{"formula": "polar Pca2₁ Hf₀.₅Zr₀.₅O₂ containing Ga on 6.25% of cation sites together with compensating O-site vacancies on 1.56% of O sites", "case": "epitaxially strained to the (111) plane of the polar phase at +2% biaxial strain, in its own lowest-energy orientation, single Hf₁₅Zr₁₅Ga₂O₆₃ SQS", "xc": "r²SCAN+rVV10", "average effective coordination number of O": 3.3, "mean bond length of oxygen atoms [Å]": 2.128}